Computed values

tetragonal FeNiAu2 (P4mm)
functional: DFT-r2SCAN
remark: doubtful: it relaxed to a cell whose proportions differ from the given one's by over 8%
formation enthalpy: 0.02 eV per atom